Computed values

1. α-cristobalite SiO2(101) with 4.9 NH2 per nm², etch step (*O)SiF3 + HF(g) + H2O(g) → *OH + H2O(g) + SiF4(g) (HF breaking the last Si-O back bond, with H2O as the proton's relay; once the site has reacted with 2 HF), 1.63 nm² cell: HSE06-D3(BJ)//r2SCAN+rVV10 (remark: not checked against measurements; a better way to the gas may need less; the surface is metastable, as it has a lower form) energy cost of releasing both volatile products from the surface into the gas phase 0.85 eV
2. GaN(0001), with NH2 on three in four of the top Ga atoms and NH3 on the rest, etch step *Ga + *NH2 + HF(g) + NH3(g) → *Ga-F + NH3(g) + NH3(g) (HF turning NH2 into NH3, with NH3 as the proton's relay), 1.05 nm² cell: RPBE//r2SCAN+rVV10 (remark: not checked against measurements; includes a rearrangement after desorption; the polar slab has an unscreened field) total desorption energy of both volatile products -2.21 eV